Relaxed structures from a DFT study of Si on Ge's site next to interstitial O in Ge (Fd-3m); at the measured lattice

They can include metastable forms, forms that only their symmetry keeps from distorting, and reference structures, such as a clean host or a free molecule. Many lattices were held, and may come from another functional. Learned potentials proposed many of the starting structures, and made any amorphous part.

A supercell with the defect (63 Ge, 1 O and 1 Si atoms), relaxed in r2SCAN:
65
Lattice="-11.3141 0.0001 0 -0.0001 11.3155 0 0 0 -11.3156" pbc="T T T"
Ge -7.815 9.183 -10.66
Ge -10.621 0.712 -10.593
Ge -7.791 3.54 -10.63
Ge -2.037 3.634 -10.579
Ge -10.599 6.385 -10.612
Ge -4.956 6.371 -10.605
Ge -2.163 9.228 -10.62
Ge -4.651 0.971 -10.355
Ge -6.403 2.148 -9.167
Ge -0.684 2.15 -9.169
Ge -9.185 4.966 -9.205
Ge -3.531 4.976 -9.179
Ge -6.37 7.809 -9.224
Ge -0.737 7.789 -9.228
Ge -9.2 10.598 -9.21
Ge -3.422 10.65 -9.065
Ge -7.795 0.689 -7.772
Ge -4.937 3.523 -7.78
Ge -10.581 3.556 -7.763
Ge -7.759 6.371 -7.798
Ge -2.121 6.387 -7.768
Ge -10.624 9.18 -7.803
Ge -4.956 9.219 -7.79
Ge -2.03 0.735 -7.678
Ge -6.357 4.925 -6.393
Ge -0.711 4.955 -6.361
Ge -9.213 7.759 -6.398
Ge -3.545 7.802 -6.369
Ge -6.37 10.607 -6.359
Ge -9.186 2.119 -6.349
Ge -3.528 2.125 -6.333
Ge -0.658 10.592 -6.321
Ge -4.929 6.308 -5.004
Ge -7.805 9.167 -4.988
Ge -10.592 0.702 -4.925
Ge -4.956 0.699 -4.936
Ge -7.76 3.524 -4.939
Ge -2.116 3.541 -4.929
Ge -10.615 6.361 -4.948
Ge -2.142 9.21 -4.933
Ge -6.409 7.664 -3.659
Ge -6.36 2.103 -3.507
Ge -0.729 2.095 -3.522
Ge -9.212 4.922 -3.544
Ge -3.527 4.954 -3.521
Ge -0.728 7.778 -3.542
Ge -9.196 10.586 -3.547
Ge -3.582 10.59 -3.501
Ge -5.052 9.054 -2.251
Ge -7.799 0.663 -2.121
Ge -2.158 0.707 -2.087
Ge -10.621 3.513 -2.12
Ge -4.948 3.546 -2.102
Ge -7.807 6.342 -2.139
Ge -2.132 6.385 -2.099
Ge -10.634 9.193 -2.131
Si -6.497 10.382 -0.924
Ge -9.199 2.1 -0.707
Ge -3.426 2.264 -0.679
Ge -6.37 4.965 -0.71
Ge -0.664 4.994 -0.718
Ge -9.219 7.77 -0.732
Ge -3.587 7.807 -0.723
Ge -0.715 10.62 -0.702
O -5.228 11.064 -0.208

A supercell with the defect (63 Ge, 1 O and 1 Si atoms), relaxed in HSE06:
65
Lattice="-11.3141 0.0001 0 -0.0001 11.3155 0 0 0 -11.3156" pbc="T T T"
Ge -7.815 9.181 -10.656
Ge -10.617 0.71 -10.598
Ge -7.788 3.54 -10.625
Ge -2.041 3.627 -10.585
Ge -10.6 6.381 -10.608
Ge -4.956 6.368 -10.606
Ge -2.161 9.223 -10.616
Ge -4.654 0.966 -10.358
Ge -0.688 2.144 -9.177
Ge -6.397 2.153 -9.164
Ge -9.188 4.961 -9.201
Ge -3.53 4.972 -9.184
Ge -6.37 7.805 -9.221
Ge -0.732 7.79 -9.223
Ge -9.195 10.603 -9.209
Ge -3.425 10.645 -9.066
Ge -7.79 0.692 -7.772
Ge -10.589 3.549 -7.767
Ge -4.939 3.531 -7.776
Ge -7.766 6.372 -7.794
Ge -2.12 6.382 -7.771
Ge -10.62 9.186 -7.799
Ge -4.954 9.211 -7.786
Ge -2.034 0.733 -7.682
Ge -9.188 2.119 -6.354
Ge -6.363 4.93 -6.39
Ge -0.709 4.954 -6.362
Ge -9.211 7.766 -6.394
Ge -3.54 7.795 -6.368
Ge -6.366 10.607 -6.36
Ge -3.529 2.127 -6.338
Ge -0.66 10.595 -6.32
Ge -4.934 6.309 -5.002
Ge -7.803 9.174 -4.983
Ge -10.595 0.707 -4.925
Ge -4.955 0.702 -4.94
Ge -7.768 3.526 -4.942
Ge -2.118 3.541 -4.932
Ge -10.614 6.363 -4.949
Ge -2.14 9.207 -4.934
Ge -6.407 7.67 -3.654
Ge -6.364 2.105 -3.514
Ge -0.726 2.103 -3.523
Ge -9.208 4.929 -3.542
Ge -3.531 4.953 -3.524
Ge -0.724 7.778 -3.541
Ge -9.199 10.589 -3.546
Ge -3.579 10.593 -3.505
Ge -5.046 9.06 -2.247
Ge -7.799 0.663 -2.124
Ge -2.152 0.706 -2.092
Ge -10.616 3.518 -2.119
Ge -4.95 3.541 -2.107
Ge -7.803 6.345 -2.134
Ge -2.133 6.382 -2.102
Ge -10.63 9.19 -2.127
Si -6.502 10.379 -0.925
Ge -9.194 2.103 -0.708
Ge -3.429 2.256 -0.686
Ge -6.367 4.961 -0.711
Ge -0.665 4.993 -0.717
Ge -9.217 7.768 -0.726
Ge -3.584 7.804 -0.722
Ge -0.713 10.616 -0.703
O -5.253 11.074 -0.197

A supercell with the defect (63 Ge, 1 O and 1 Si atoms), relaxed in PBEsol:
65
Lattice="-11.3141 0.0001 0 -0.0001 11.3155 0 0 0 -11.3156" pbc="T T T"
Ge -7.817 9.191 -10.653
Ge -10.62 0.711 -10.596
Ge -7.797 3.547 -10.629
Ge -2.045 3.632 -10.585
Ge -10.6 6.384 -10.608
Ge -4.958 6.368 -10.605
Ge -2.171 9.231 -10.618
Ge -4.649 0.967 -10.356
Ge -6.415 2.138 -9.18
Ge -0.694 2.145 -9.179
Ge -9.19 4.967 -9.198
Ge -3.534 4.972 -9.181
Ge -6.374 7.807 -9.224
Ge -0.743 7.79 -9.231
Ge -9.201 10.604 -9.203
Ge -3.418 10.651 -9.052
Ge -7.798 0.691 -7.764
Ge -10.592 3.55 -7.769
Ge -4.944 3.512 -7.792
Ge -7.764 6.374 -7.793
Ge -2.122 6.382 -7.769
Ge -10.627 9.179 -7.803
Ge -4.958 9.212 -7.79
Ge -2.022 0.734 -7.666
Ge -9.194 2.123 -6.351
Ge -6.359 4.921 -6.401
Ge -0.71 4.955 -6.363
Ge -9.214 7.766 -6.395
Ge -3.542 7.799 -6.37
Ge -6.366 10.608 -6.36
Ge -3.531 2.127 -6.339
Ge -0.648 10.59 -6.31
Ge -4.928 6.3 -5.012
Ge -7.806 9.176 -4.986
Ge -10.586 0.705 -4.913
Ge -4.955 0.702 -4.939
Ge -7.771 3.533 -4.944
Ge -2.119 3.542 -4.934
Ge -10.615 6.364 -4.948
Ge -2.143 9.21 -4.933
Ge -6.413 7.659 -3.672
Ge -6.365 2.112 -3.521
Ge -0.732 2.1 -3.524
Ge -9.21 4.933 -3.539
Ge -3.525 4.957 -3.522
Ge -0.726 7.779 -3.542
Ge -9.182 10.594 -3.53
Ge -3.581 10.593 -3.502
Ge -5.049 9.047 -2.263
Ge -7.78 0.676 -2.105
Ge -2.157 0.708 -2.088
Ge -10.622 3.517 -2.123
Ge -4.953 3.547 -2.113
Ge -7.805 6.351 -2.131
Ge -2.131 6.386 -2.095
Ge -10.631 9.194 -2.129
Si -6.486 10.375 -0.92
Ge -9.2 2.108 -0.706
Ge -3.434 2.264 -0.691
Ge -6.369 4.964 -0.712
Ge -0.662 4.994 -0.717
Ge -9.219 7.776 -0.725
Ge -3.59 7.808 -0.722
Ge -0.714 10.617 -0.702
O -5.176 11.006 -0.196

A supercell with the defect (63 Ge, 1 O and 1 Si atoms), relaxed in RPBE:
65
Lattice="-11.3141 0.0001 0 -0.0001 11.3155 0 0 0 -11.3156" pbc="T T T"
Ge -7.805 9.202 -10.654
Ge -10.62 0.711 -10.595
Ge -7.801 3.55 -10.632
Ge -2.037 3.64 -10.584
Ge -10.595 6.392 -10.606
Ge -4.956 6.368 -10.604
Ge -2.18 9.234 -10.62
Ge -4.647 0.973 -10.352
Ge -6.429 2.131 -9.185
Ge -0.694 2.145 -9.178
Ge -9.189 4.969 -9.195
Ge -3.535 4.971 -9.178
Ge -6.372 7.808 -9.224
Ge -0.751 7.79 -9.236
Ge -9.201 10.604 -9.202
Ge -3.418 10.653 -9.044
Ge -7.801 0.688 -7.76
Ge -10.591 3.55 -7.769
Ge -4.948 3.504 -7.801
Ge -7.761 6.376 -7.792
Ge -2.122 6.382 -7.767
Ge -10.631 9.177 -7.809
Ge -4.958 9.212 -7.789
Ge -2.017 0.736 -7.66
Ge -6.358 4.916 -6.405
Ge -0.71 4.954 -6.362
Ge -9.219 7.766 -6.399
Ge -3.54 7.803 -6.369
Ge -6.366 10.606 -6.357
Ge -9.194 2.124 -6.347
Ge -3.534 2.127 -6.34
Ge -0.642 10.588 -6.305
Ge -4.923 6.294 -5.019
Ge -7.813 9.177 -4.988
Ge -10.583 0.707 -4.908
Ge -4.953 0.701 -4.938
Ge -7.768 3.533 -4.942
Ge -2.121 3.543 -4.934
Ge -10.614 6.363 -4.947
Ge -2.143 9.213 -4.929
Ge -6.424 7.644 -3.685
Ge -6.365 2.109 -3.518
Ge -0.74 2.094 -3.524
Ge -9.212 4.929 -3.537
Ge -3.524 4.958 -3.519
Ge -0.726 7.779 -3.542
Ge -9.179 10.596 -3.523
Ge -3.587 10.589 -3.496
Ge -5.064 9.036 -2.274
Ge -7.774 0.674 -2.097
Ge -2.164 0.705 -2.084
Ge -10.625 3.512 -2.127
Ge -4.954 3.547 -2.114
Ge -7.808 6.349 -2.129
Ge -2.131 6.389 -2.093
Ge -10.632 9.195 -2.128
Si -6.476 10.376 -0.922
Ge -9.202 2.107 -0.707
Ge -3.431 2.273 -0.688
Ge -6.368 4.964 -0.711
Ge -0.653 5 -0.72
Ge -9.212 7.784 -0.723
Ge -3.597 7.81 -0.727
Ge -0.716 10.616 -0.7
O -5.148 11.005 -0.22
